First-principles data

With DFT-LDA, we obtain for ε-indium sulfide (under +5.4% shear between [11-20] and [1-100]) (remark: doubtful: the gap is so narrow that the bands may be inverted) a hole mass (harmonic mean over directions) of 0.613 m_e.
With r²SCAN+D3(BJ), we obtain for C<sub>7</sub>H<sub>6</sub>ClNO<sub>2</sub> [P-1] (at a pressure of 4.5 GPa) a hole mass (harmonic mean over directions) of 3.721 m_e.
With DFT (PBEsol), we obtain for silver tantalate [C2/m] (at a pressure of 1.5 GPa) (remark: doubtful) a hole mass (harmonic mean over directions) of 1.277 m_e.
With DFT (PBEsol), we obtain for niobium oxide arsenate [P4/nmm] (remark: doubtful) a hole mass (harmonic mean over directions) of 2.457 m_e.
With MS2, we obtain for LiGeBiTe3 [P3m1] a hole mass (harmonic mean over directions) of 0.288 m_e.
With rev-vdW-DF2, we obtain for MgGeO3 [Pbca] (-2.25% biaxial strain in the (001) plane) a hole mass (harmonic mean over directions) of 6.500 m_e.
Calculations on fcc Ar [Fm-3m] (at 1.5 GPa) with rVV10 (remark: doubtful) yield a hole mass (harmonic mean over directions) of 1.778 m_e.
Calculations on C<sub>2</sub>H<sub>9</sub>N<sub>5</sub>S<sub>7</sub> [P-1] with HSE06+D3(BJ) (remark: doubtful) yield a hole mass (harmonic mean over directions) of 2.632 m_e.
With DFT (PBEsol), we obtain for graţianite (MnBi<sub>2</sub>S<sub>4</sub>) (magnetic ordering: ferromagnetic) (remark: doubtful: the gap is so narrow that the bands may be inverted) a hole mass (harmonic mean over directions) of 0.406 m_e.
With HSE06 hybrid DFT, we obtain for LaNbO4 [I41/a] (remark: doubtful) a hole mass (harmonic mean over directions) of 2.112 m_e.
Calculations on CsOsF6 [R-3m] (+1% uniaxial strain along [1-100]) with HSE06 hybrid DFT (remark: doubtful: two programs disagree under PBEsol) yield a hole mass (harmonic mean over directions) of 8.585 m_e.
With MS0, we obtain for Li<sub>2</sub>RaSiSe<sub>4</sub> [I-42m] a hole mass (harmonic mean over directions) of 0.895 m_e.